Compound & Symmetry & Method & Remark & ΔH_f [eV/atom] \\
\hline
GeTaCSn & P3m1 & LAK & doubtful: it includes the strain energy of another functional's geometry & 0.82 \\
Ta2TiCN2 & Cm & vdW-DF & - & -1.10 \\
Ga2Al4PAs5 & P3m1 & PBEsol & - & -0.40 \\
CaFe2Al2O7 & R-3c & PBE+U & - & -2.48 \\
PbCaHfSnO6 & F-43m & vdW-DF-C09 & - & -2.52 \\
ordered Hf0.5Zr0.5SiO4 & I-4 & r²SCAN+rVV10 & doubtful: it includes the strain energy of another functional's geometry & -3.50 \\
Zn4GeBr4 & P-43m & PBEsol & - & -0.25 \\
ordered W0.5Mo0.5S3 & P4mm & r2SCAN & doubtful: it includes the strain energy of another functional's geometry & -0.14 \\
CsSn2Br5 & I4/mcm & PET-OMAD-S (machine-learned potential) & - & -1.19 \\
HfIr2NiSi4 & Pm & PBE & - & -0.44 \\
BiS2 & Pa-3 & PET-OMat-S (machine-learned potential) & doubtful: it includes the strain energy of another functional's geometry & 0.02 \\
Al2B2N3Sb & Amm2 & PBE & - & -0.20 \\
gamma′-Ni4N & - & SevenNet-l3i5 (machine-learned potential) & - & 0.09 \\
LaPd2As2 & I4/mmm & PBEsol & doubtful: it includes the strain energy of another functional's geometry & -0.92 \\
TeMoN2Br2 & P-6m2 & PBE & - & 0.29 \\
PtInSn & Pmmn & WC & doubtful: it includes the strain energy of another functional's geometry & -0.43 \\